compound & space group & functional & remark & electron effective mass m* [m0] \\
\hline
Cs$_2$K$_3$NaH$_4$Br$_2$ & Amm2 & DFT-PBEsol & - & 0.52 \\
Zn$_3$HgS$_2$Se$_2$ & C2 & DFT-r2SCAN & - & 0.13 \\
NaAlSbH & R3m & DFT-r2SCAN & - & 0.34 \\
Pb4HgSe2Te3 & R3m & DFT-r2SCAN & doubtful & 0.24 \\
BaPdO$_3$ & P6$_3$/mmc & DFT-r2SCAN & - & 1.06 \\
HfSn$_2$S$_6$ & R$\bar{3}$ & r2SCAN+D3(BJ) & - & 0.49 \\
BaCaAs$_2$ & P$\bar{6}$m2 & HSEsol+SOC & - & 0.21 \\
MgZn$_3$Se$_2$Te$_2$ & P3m1 & vdW-DF2 & doubtful: the gap is so narrow that the bands may be inverted & 0.06 \\